Ta6CN2 in P312; SevenNet-0 (machine-learned potential); second-order elastic constant C44: 81.62 GPa; ν (Hill average): 0.371; polycrystalline longitudinal sound velocity: 5.056 km s⁻¹; polycrystalline shear wave velocity: 2.292 km s⁻¹; θD from elastic constants: 321.3 K